Br-modified Si(100) (10.2 Br atoms/nm² added to the clean p(2×2) buckled-dimer surface), recoil ejection of SiBr3 from the surface, entire SiBr3 fragment knocked perpendicularly away from the surface, initially held by 1 Si–Si bond with its Si atom 1.15 Å lower than the highest atom, lateral cell area 1.18 nm², 0 K; PBEsol on r²SCAN geometries (remark: the same calculation in r2SCAN missed its lab check on differences between elements' cohesive energies); frozen-fragment dissociation energy for loss of neutral SiBr3 2.44 eV
monolayer of MoS2, then modified (S replaced by 2 O: 5.7 per nm²), recoil ejection of SO3 from the surface, kick along the outward normal to the group SO3 as a whole with ligands that it shared with its neighbours, which has 1 S-O and 1 O-Mo bonds to the surface and whose S lies 0.71 Å below the highest atom, 1.40 nm² cell at 0 K; r²SCAN+rVV10 on r²SCAN geometries (remark: not checked against measurements); frozen-fragment dissociation energy for loss of neutral SO3 3.60 eV
amorphous Si2N2O with 1.7 NH2, 3.4 OH and 3.4 NH per nm², recoil ejection of NH from the surface, kick along the outward normal to the group NH as a whole, which has 2 N-Si bonds to the surface and whose N lies 1.94 Å below the highest atom, 1.18 nm² cell at 0 K; RPBE on r²SCAN geometries (remark: not checked against measurements; a learned potential made the glass); frozen-fragment dissociation energy for loss of neutral NH 6.73 eV
HF-modified monoclinic HfO2(-111) (1.5 HF/nm², starting from the bare surface), recoil ejection of F from the surface, F atom 0.07 Å below the topmost atom, with 1 F-Hf bond to the surface, recoil along the outward surface normal, 1.31 nm² cell, 0 K; HSE06 on r²SCAN geometries (remark: not checked against measurements); ΔE for removal of neutral F to infinity (all atoms frozen) 7.07 eV
initially bare Mo(110), then modified (added H: 21.5 per nm²), recoil ejection of H from the surface, kick along the outward normal to the H atom, which has 2 H-Mo bonds to the surface and is outermost, 0.84 nm² cell at 0 K; r²SCAN+rVV10 on r²SCAN geometries (remark: the same calculation in r2SCAN missed its lab check on differences between elements' cohesive energies); ΔE for removal of neutral H to infinity (all atoms frozen) 2.68 eV
m-ZrO2(-111) (bare, then O exchanged for 2 Cl, 3.0/nm²), recoil ejection of ZrCl from the surface, outward-normal kick to the whole ZrCl group incl. shared ligands, 4 Zr-O, 1 Zr-Cl and 1 Cl-Zr bonds to the surface, Zr 2.35 Å below the highest atom, 1.33 nm² cell, 0 K; r²SCAN+rVV10 on r²SCAN geometries (remark: not checked against measurements); frozen-fragment dissociation energy for loss of neutral ZrCl 19.27 eV
clean TiN(100) after replacing N with 3 Cl at 2.8 nm⁻², recoil ejection of Cl from the surface, momentum imparted along the outward normal to Cl lying 1.02 Å below the uppermost atom and held to the surface by 3 Cl-Ti bonds, 0.71 nm² surface cell at 0 K; RPBE on r²SCAN geometries (remark: not checked against measurements); ΔE for removal of neutral Cl to infinity (all atoms frozen) 4.29 eV
α-cristobalite SiO2(101) with 4.9 OCH3 per nm², recoil ejection of SiO(CH3) from the surface, kick along the outward normal to the group SiO(CH3) as a whole, which has 3 Si-O bonds to the surface and whose Si lies 3.33 Å below the highest atom, 1.63 nm² cell at 0 K; HSE06 on r²SCAN geometries (remark: not checked against measurements); frozen-fragment dissociation energy for loss of neutral SiO(CH3) 15.81 eV
initially bare cubic TaN(100), then modified (added Cl: 10.4 per nm²), recoil ejection of Cl from the surface, topmost Cl, bonded to 1 surface Ta atom, initial velocity along the outward normal, 0.77 nm² supercell, T = 0 K; PBEsol on r²SCAN geometries (remark: not checked against measurements); ΔE for removal of neutral Cl to infinity (all atoms frozen) 4.92 eV
HCl-modified (3.4 nm⁻²) reconstructed a-InGaZnO4 surface with OH, recoil ejection of Cl from the surface, topmost Cl, bonded to 1 surface Zn atom, initial velocity along the outward normal, 1.16 nm² supercell, T = 0 K; PBEsol on r²SCAN geometries (remark: not checked against measurements; a learned potential made the glass); ΔE for removal of neutral Cl to infinity (all atoms frozen) 4.54 eV
GaN(10-10), with one NH2 on each top Ga and one H on each top N, recoil ejection of Ga(NH2) from the surface, kick along the outward normal to the group Ga(NH2) as a whole, which has 3 Ga-N bonds to the surface and whose Ga lies 2.47 Å below the highest atom, 0.99 nm² cell at 0 K; HSE06 on r²SCAN geometries (remark: not checked against measurements); frozen-fragment dissociation energy for loss of neutral Ga(NH2) 7.53 eV
bare 4H-SiC(11-20), recoil ejection of C from the surface, momentum imparted along the outward normal to C lying 1.56 Å below the uppermost atom and held to the surface by 4 C-Si bonds, 1.07 nm² surface cell at 0 K; RPBE on r²SCAN geometries (remark: not checked against measurements); ΔE for removal of neutral C to infinity (all atoms frozen) 11.00 eV